AM05 gives Y$_{3}$Si [Pm$\bar{3}$m, no. 221] a cell volume per atom of 24.3 Å³/atom.